Computed values

Formula & Space group & Method & Mean atomic volume [Å3/atom] \\
\hline
NiIrSi$_2$ & No. 31 & r2SCAN meta-GGA & 13.3 \\
SnSiC$_2$ & No. 115 & r2SCAN meta-GGA & 12.9 \\